{"compound": "CH3 adsorbed on the Mo (111) facet", "method": "rev-vdW-DF2", "remark": "this method missed its lab check on binding energies", "G_ads (harmonic), 10 Pa, 200 °C [eV]": -1.24, "G_ads (harmonic), 10 Pa, 300 °C [eV]": -0.99, "G_ads (harmonic), 10 Pa, 400 °C [eV]": -0.76}
{"compound": "adsorbed Al(acac)(CH₃)₂ on ruthenium (0001)", "system": "acac: acetylacetonate", "method": "r2SCAN+rVV10//rev-vdW-DF2", "remark": "the same calculation in rev-vdW-DF2 missed its lab check on binding energies; a pose with a barely broken bond is lower; some starts fell apart, so it may be short-lived", "G_ads (harmonic), 10 Pa, 200 °C [eV]": -1.19, "G_ads (harmonic), 10 Pa, 300 °C [eV]": -0.84, "G_ads (harmonic), 10 Pa, 400 °C [eV]": -0.49}